Simulation summary

MnPdNi6 [P4/mmm] was studied in PET-OMat-S (machine-learned potential), where its volume equals 12 Å³/atom.

Within PBE, ZrGeSi<sub>4</sub>N<sub>8</sub> [Pm] is found to have a volume of 12 Å³/atom.